DFT results

## Sb4As2SeS2 in C2/m
PBEsol results
calculated band gap: 0.00 eV

## Sn3Sb2As (100) in I4/mmm, no. 139, 8.5 Å film
r2SCAN results
calculated band gap: 0.00 eV

## Ba2N6BrCl in Pm
RS-DDH results
calculated band gap: 6.44 eV

## In5S7 (110) in C2/m, no. 12, 7.2 Å film
PBEsol+D3(BJ) results
calculated band gap: 0.27 eV

## Cd4SnSe5 in I4/mmm, (100) surface, 4.0 Å film
r2SCAN results
calculated band gap: 1.61 eV

## Bi3As5Se12 in Pm, no. 6
r2SCANh results
calculated band gap: 1.12 eV

## CaNiPN in P4/nmm, (100) surface, 7.2 Å film
HSE06 results
calculated band gap: 0.00 eV

## NbWMo3 (100) in I4mm, no. 107, 6.3 Å film
HSE06 results
calculated band gap: 0.00 eV

## Al4CN2S in I-42m
HSE12s results
calculated band gap: 1.85 eV

## SrTe3 in P-421m
B3LYP results
calculated band gap: 1.73 eV

## Ge2Ga2Bi2SeS in Pm, no. 6
HSE06+D3 results
calculated band gap: 0.47 eV

## CaPtAl4 (110) in Cmcm, no. 63, 12.1 Å film
HISS results
calculated band gap: 0.00 eV